compound  method  remark  theoretical insulator gap [eV]
a-Tb0.8Si0.2O1.6 on GaN  dielectric-dependent PBE0  a learned potential made the glass; 4f levels left out  6.041
a-Mg0.8Ti0.2O1.03N0.11 on InP  dielectric-dependent PBE0  a learned potential made the glass; this method failed its lab check  5.308